We ran r2SCAN+rVV10//rev-vdW-DF2 on the reaction Ni(acac)2* → Ni(CH3C(O)CC(CH3)O)(acac)* + H* on Al/Ni-terminated NiAl(110) precovered with 21.9 Ni per nm² (1.64 nm² cell, acac: acetylacetonate) (remark: the same calculation in rev-vdW-DF2 missed its lab check on clean surfaces' barriers; the surface itself rearranges; may include the slab's own magnetism; the program warned about an electronic state; it binds differently on the clean surface) and found that its TS energy shift, covered minus clean surface, gas-referenced is -2.25 eV.
When Re on the Al site (Re_Al) in Al₆Re in #63 (crystallographic position 8g, occupied by Al in the ideal crystal) is calculated with PBEsol + dilute-defect thermodynamics (remark: not checked against measurements), the effective energy of formation of the defect at low temperature, stoichiometric crystal is 2.82 eV.
When the reaction BH3(g) → BH2* + H* (dissociative adsorption) at two neighbouring rebonded atoms at a step's foot (bare Ge and bare Ge) on otherwise H-covered Si(001)-2×1 with rebonded SB steps (4.73 nm² cell) is calculated with r2SCAN+rVV10 (remark: not checked against measurements), the reaction energy ΔE, separated reactants → product is -1.89 eV.
When oxygen vacancy in amorphous In–Ga–Zn–O (In:Ga:Zn = 4:2:3) (sample #5, 168 atoms) is calculated with DD-PBE0 + transition-state theory with r2SCAN prefactors (remark: a learned potential made the glass; not checked against measurements), the log₁₀ D_q (cm² s⁻¹), q = +2, at 100 °C is -22.2, the log₁₀ D_q (cm² s⁻¹), q = +2, at 200 °C is -17.7, the log₁₀ D_q (cm² s⁻¹), q = +2, at 300 °C is -14.7 and the log₁₀ D_q (cm² s⁻¹), q = +2, at 400 °C is -12.7.
When an O atom (bonded to 1 In and 2 Ga; 3.71 Å from the defect) at an O vacancy holding one H (charge -1; as H on metal; the missing O was bonded to 1 In, 1 Ga and 1 Zn; nearest metals In at 1.7 Å, Zn at 1.8 Å, Ga at 2.3 Å, In at 3.7 Å and In at 4.2 Å) in InGaZnO₄ (amorphous, low density, 4.75 g/cm³) is calculated with HSE06 on r2SCAN geometries (remark: such values missed their lab check; a learned potential made the glass; metals trap two of the electrons, and in HSE06 such forms are almost never as stable as charge +1), the C_Q(¹⁷O) is 3.97 MHz.
When interstitial Fe in diamond cubic Si in Fd-3m (charge +1, spin 3/2, about C3v symmetry, nucleus: Fe with 10 Si at 2.42 to 2.80 Å, part of the defect and with the most spin) is calculated with r2SCAN on HSE06 geometries (remark: transition-metal guests' couplings missed their lab check; the orbital term is left out, and may be large), the isotropic component of the ⁵⁷Fe A tensor is -9.89 MHz and the iron-57 axial hyperfine constant (A∥ − A_iso)/2 is 1.77 MHz.
We ran DD-PBE0 on HSE06 geometries on a Ti monovacancy (V_Ti) in rutile TiO₂ in #136 (charge 0, spin 1, about C1 symmetry, nucleus: Ti with 6 O at 1.80 to 2.06 Å, 4.04 Å from the atom with the most spin) (remark: the state is in doubt) and found that its A_iso(⁴⁷Ti) is -0.37 MHz, its dipolar hyperfine constant T for ⁴⁷Ti (A∥ = a_iso + 2T) is -0.11 MHz and its integrated spin magnetization in the atom's Voronoi volume is 0.001 electrons.
When the gas-phase abstraction MoHCp(CO)3 + H → MoCp(CO)3 + H2 is calculated with ωB97X-D3(BJ), the Hirshfeld charge q(Mo) in the first product is 0.32 e, the length of the new H-H bond in the second product is 0.76 Å and the H–H Mayer bond order (newly formed bond, second product) is 1.00.
We ran ωB97M-V//ωB97X-D3(BJ) on gaseous AlMe2(NiPr2) (name: (diisopropylamido)dimethylaluminium) and found that its N 2p character of the orbital vacated on vertical ionization is 71 %, its C 2p character of the orbital vacated on vertical ionization is 14 %, its Al 3p character of the orbital vacated on vertical ionization is 6 % and its RMS radius of the orbital vacated by vertical ionization is 1.6 Å.
We ran HSE06 on r2SCAN geometries on In₂O₃ (Ia-3) doped with scandium to 9.5×10²⁰ cm⁻³ (3.12% of the indium sites) (neutral dopant in a periodic supercell, site coordinated by 6 O, undoped r2SCAN lattice parameters, site symmetry 2, without SOC) (remark: not checked against measurements) and found that its calculated forbidden energy gap of the dopant-free host is 2.587 eV.
When HfCp2Cl2 adsorbed on β-Si3N4(0001) with 6.0 F and 6.0 NH per nm² (intact molecule, surface coverage 0.67 nm^-2) is calculated with r2SCAN+rVV10, the shortest N-H···Cl hydrogen bond length, from surface H to acceptor Cl is 2.57 Å, the largest adsorption-induced change in Hf-Cl bond length is 0.028 Å and the largest adsorption-induced change in Hf-C bond length is -0.018 Å.
We ran r2SCAN+rVV10 on an adatom of Mo on free-standing monolayer 2H-WS2 (remark: the same atoms are lower as another defect; not checked against measurements) and found that its binding energy of the free neutral atom to the sheet (positive if bound) is 0.82 eV.
We ran r2SCAN+rVV10 on silicon substituted on the hafnium site at the 180° domain wall on (100) in ferroelectric Pca2_1 HfO₂ (same tetragonal distortion in both domains, no polar-layer offset, q = 0, defect at nonpolar parent coordinates (0.5, 0, 0.5), 51 Å² of DW per defect, DW motion without O leaving its cation tetrahedron) (remark: not checked against measurements; depends on the cell's width) and found that its pristine-wall migration barrier for the same area of wall is 0.308 eV.
When an isolated pair of neutral As and W atoms (lowest electronic state found, relative to the separate atoms) is calculated with scalar-relativistic LDA (remark: not checked against measurements), the V(r = 0.8 Å) is 482.7 eV and the V(r = 0.9 Å) is 293.5 eV.
When the reaction O-H* + HfCp2Me2 → O-Hf(C5H5)Me2* + CpH (HfCp2Me2 = bis(cyclopentadienyl)dimethylhafnium) on OH-terminated amorphous HfO₂ (6.7 OH nm⁻²) (10 Pa gas pressure, 1.19 nm² cell) is calculated with transition-state theory on ωB97M-V//r2SCAN+rVV10 (remark: r2SCAN+rVV10 missed its lab check on sticking probabilities; one patch of a glass that a learned potential made; with estimated vibrations), the decadic logarithm of the rate coefficient in s⁻¹ for reaction out of the adsorbed state at 250 °C is -1.7.
When the isolated neutral S–Ca diatomic system (lowest-lying state found, measured from the free-atom dissociation limit) is calculated with scalar-relativistic LDA (remark: not checked against measurements), the V(r = 1.6 Å) is 3.646 eV, the V(r = 1.8 Å) is -1.541 eV and the V(r = 2 Å) is -3.899 eV.
We ran r²SCAN on B at the Mo(110)/α-quartz SiO₂(0001) coincidence interface with O-terminated SiO₂ (one impurity atom per 1.19 nm², near-coincidence match of 17:6 surface cells, in-plane rotation 4.7°, misfit accommodated by straining SiO₂ -0.9% and -4.3%) (remark: not checked against measurements; an idealized interface, with no sites tried inside the SiO2; the partner has distorted; the conductor would break within itself first; the fracture surfaces are metastable; the bare oxygen-rich face may have a lower form) and found that its E_seg^FS, interstitial solute from bulk Mo to the Mo fracture surface (negative = bound) is -2.69 eV.
We ran r2SCAN+rVV10 on the removal of one surface atom as Ti(g) on TiN(100) from a bare start, with 5.6 N per nm² substituted, each by 2 O (surface area of 0.71 nm² per cell) (remark: not checked against measurements; a rebuilt layer, which a real surface needn't reach; an upper bound) and found that its minimum removal energy over the sites sampled, any ligands coming from the surface is 7.54 eV.
When the second transition state in the aqueous cleavage of the Si-O bond of Si(OSiH3)2(NH2)-OSiH3 (a cluster model of silicon oxynitride) by H3PO4 (3 further explicit waters, etchant at 1 mol/L, associative path; at this point: Si-O forms) is calculated with B3LYP-D4/C-PCM, the interatomic distance r(Si-O) for the bond to the departing group is 1.683 Å, the absolute value of the imaginary frequency is 51 cm^-1, the Si···O distance for the bond being formed is 2.865 Å and the entering group–reaction centre–leaving group angle is 74 deg.
When the initial uptake of HfCl4 after the inhibitor acetylacetone (enol) (100 Pa; a layer with a one-molecule gap in each cell wherever it stays) on clean Pt(111) surface versus an a-SiO₂ surface with 4.1 OH groups per nm² (gas-phase precursor at a pressure of 10 Pa) is calculated with transition-state theory on rev-vdW-DF2//r2SCAN+rVV10 (no better than guessing on published processes) (remark: this method missed its lab check on sticking probabilities; first steps on ideal surfaces, not a film's selectivity; one patch of a glass that a learned potential made; the limits are for a further step that takes 1 s or no time; the slab has a lower form; this approach missed its lab check on selectivity; uptake on Pt(111) may be too high), the log10 uptake-rate ratio, Pt(111) over SiO₂, at 250 °C (lower bound) is -4.1, the log10 uptake-rate ratio, Pt(111) over SiO₂, at 350 °C (lower bound) is -5.4, the upper bound on log10 of the uptake-rate ratio, Pt(111) to SiO₂, at 250 °C is 0.4 and the upper bound on log10 of the uptake-rate ratio, Pt(111) to SiO₂, at 350 °C is 1.0.
When polar orthorhombic (Pca21) Hf₀.₅Zr₀.₅O₂ with Er on 18.8% of the cation sites and compensating vacancies on 4.69% of the O sites (zero stress, one Hf₁₃Zr₁₃Er₆O₆₁ special quasirandom structure (SQS)) is calculated with r2SCAN+rVV10 (remark: the polar phase is strongly distorted; a more distorted form of the stress-free polar phase is lower), the mean Born charge of erbium is 3.90 e, the mean Born charge of hafnium is 5.12 e, the mean Born charge of zirconium is 5.26 e and the mean Born charge of oxygen is -2.60 e.
When wurtzite GaN with Dy on 8.33% of the cation sites (stress-free, one quasi-random Ga44Dy4N48 cell, uniform polarization reversal through the layered hexagonal structure) is calculated with HSE06 on r2SCAN+rVV10 geometries (remark: not checked against measurements), the ferroelectric switching barrier is 421.8 meV per formula unit.
We ran rev-vdW-DF2 on the reaction BOCH(CH2N(CH3)2)(CH3)* → dmap* + B* on Cu(111) (dmap: 1-dimethylamino-2-propoxide) (remark: not checked against measurements) and found that its ΔE_rxn (species adsorbed separately) is 2.03 eV.
We ran rev-vdW-DF2 on r2SCAN+rVV10 geometries on one H2 molecule in organosilicate glass (SiCOH) with one methyl group to each Si (modelled as Si22C22O33H66) (at one cell's bottleneck, centred 2.02 Å from the nearest atom of the undisturbed glass, closest contact H to H 2.34 Å) (remark: not checked against measurements; the glass is a bond-switching model) and found that its energy barrier for permeation from the gas phase to the highest saddle point on the most favourable path through the glass is 0.08 eV and its overall diffusion barrier along the optimal minimum-energy path (MEP) through the glass, referenced to the lowest-energy site is 0.22 eV.
We ran transition-state theory on optB88-vdW//r2SCAN+rVV10 (no better than guessing on published processes) on the initial uptake of methylsilane with no inhibitor on Si(100)-(2×1) with Cl-Si-Si-Cl dimers versus OH-terminated amorphous SiO₂ (4.1 groups/nm²) (gas-phase precursor at a pressure of 10 Pa) (remark: r2SCAN+rVV10 missed its lab check on sticking probabilities; first steps on ideal surfaces, not a film's selectivity; one patch of a glass that a learned potential made; the limits are for a further step that takes 1 s or no time; the slab has a lower form; this approach missed its lab check on selectivity; uptake on Cl-terminated Si may be too high) and found that its lower limit of log₁₀[r_uptake(Cl-terminated Si)/r_uptake(SiO₂)] at 400 °C is -11.8, its lower limit of log₁₀[r_uptake(Cl-terminated Si)/r_uptake(SiO₂)] at 500 °C is -11.9, its lower limit of log₁₀[r_uptake(Cl-terminated Si)/r_uptake(SiO₂)] at 600 °C is -12.1, its log₁₀ of the Cl-terminated Si to SiO₂ uptake-rate ratio at 400 °C (upper limit) is -2.5, its log₁₀ of the Cl-terminated Si to SiO₂ uptake-rate ratio at 500 °C (upper limit) is -2.1 and its log₁₀ of the Cl-terminated Si to SiO₂ uptake-rate ratio at 600 °C (upper limit) is -1.8.
We ran ωB97M-V//ωB97X-D3(BJ) on the gas-phase dissociation AlMe3(NCMe) → AlMe2(NCMe) + CH3 (NCMe: acetonitrile) (remark: not checked against measurements) and found that its BDE at 0 K is 3.20 eV.
We ran r2SCAN-D4//ωB97X-D3(BJ) on the gas-phase dissociative electron attachment e⁻ + Si(OMe)(OEt) → Si(OMe)⁻ + OEt (remark: not checked against measurements; a structure keeps a stray imaginary mode) and found that its 0 K thermochemical threshold energy is 3.85 eV.
When a single substitutional P impurity in the surface plane of Rh(110) is calculated with rev-vdW-DF2 (remark: this method missed its lab check on pure metals), the substitution energy E_sub with PH₃ gas minus 3/2 H₂ as the P reservoir and solid Rh as the Rh reservoir is -2.50 eV and the energy of segregation from the corresponding site 5.2 Å deep to this site (negative if favorable) is -1.92 eV.
When a free-standing 1.7 nm thick (001) film of TiSi2 in Fddd (with a the shortest axis and c the longest, 8 atomic layers, with 5.1 O atoms/nm² adsorbed in an ordered layer on the top face, 300 K, current along [100]) is calculated with PBEsol on rescaled r2SCAN geometries (remark: not checked against measurements), the ballistic Landauer conductance per width is 11.1 G₀/nm, the ballistic conductance per unit cross-sectional area is 0.504 ×10¹⁵ S/m², the conductance per unit cross section relative to bulk in the ballistic limit is 0.750, the electrical conductivity normalized to the bulk value for the same constant relaxation time is 0.499 and the ballistic conductance relative to the clean film along the same crystal direction is 0.977.
When an O atom (neighbours In at 2.05 Å (which has 6 O), In at 2.10 Å (5 O), In at 2.19 Å (6 O), In at 2.28 Å (5 O)) in amorphous oxide with a metal composition of In:Ga:Zn = 1:2:1 (defect-free, melt-quenched sample 3) is calculated with r2SCAN ΔSCF (remark: not checked against measurements; a learned potential made the glass), the oxygen 1s core-level binding energy minus its mean value in the film without defects is -0.22 eV.
When an Al monovacancy (V_Al) in Al₃Y in #194 is calculated with RPBE + dilute-defect thermodynamics (remark: the same calculation in r2SCAN missed its lab check on diffusion in compounds), the Arrhenius formation energy at 300 °C at exact stoichiometry is 1.44 eV, the apparent activation energy of defect formation at 300 °C for a 0.2 at.% Al excess is 1.80 eV and the apparent activation energy of defect formation at 300 °C for a 0.2 at.% Y excess is 0.79 eV.
We ran r2SCAN+rVV10 on a loss peak (mostly the O-H stretch of hydrogen-bonded OH bonded to Si; the higher in wavenumber of 2 such) in the infrared difference spectrum (after less before, reacting groups only, field normal to the surface, 20 cm-1 line width) of the step Hf-O-H* + SiCl4 → Hf-O-SiCl3* + HCl (earlier: HfCl4 binds at O-H and loses Cl as HCl, then H2O replaces the grafted group's Cl with OH, releasing HCl (three times)) on α-cristobalite SiO₂(101) surface with 4.9 single silanol groups per nm² (in-plane cell area of 1.6 nm²) (remark: not checked against measurements; the product may have lower forms) and found that its IR int. loss (normalized per cell, height-matched single line) is 380 km/mol.